Simulation summary

compound; symmetry; system; method; result
La2InGa3Al4; Amm2; +1.6% [001] uniaxial strain; SevenNet-l3i5 (machine-learned potential); "strain energy per atom 0.885 meV/atom; uniaxial stress σ (positive in tension) 0.821 GPa"
CdZn3Te4; P-4m2; +1.6% biaxial strain in the (001) plane, other dimensions held; Stillinger-Weber (force field); "strain energy per atom 5.410 meV/atom; average in-plane normal stress (+ tensile, − compressive) 1.785 GPa"
Sc3FeO; Pm-3m; -1% (111) biaxial strain; PET-OMat-S (machine-learned potential); "strain energy per atom 2.338 meV/atom; average in-plane normal stress (+ tensile, − compressive) -2.176 GPa"
InAl2N3; P3m1; +2% [0001] uniaxial strain; r2SCAN-L; "strain energy per atom 5.058 meV/atom; uniaxial stress σ (positive in tension) 7.030 GPa"
BaNiF6 (barium hexafluoronickelate(IV)); R-3m; -1% [1-100] uniaxial strain; r2SCAN; "strain energy per atom 0.344 meV/atom; uniaxial stress σ (positive in tension) -0.846 GPa"
wurtzite GaN; P63mc; +2% biaxial strain in the (10-10) plane, other dimensions held; Tersoff (force field); "strain energy per atom 13.25 meV/atom; average in-plane normal stress (+ tensile, − compressive) 8.909 GPa"
InGaZnO4 (IGZO); R3m; -2% (0001) biaxial strain; r2SCAN; "strain energy per atom 9.343 meV/atom; average in-plane normal stress (+ tensile, − compressive) -6.492 GPa"
rock-salt yttrium nitride; -; under +2.4% shear between [001] and [110]; SG4; "strain energy per atom 3.231 meV/atom; stress in shear 3.023 GPa"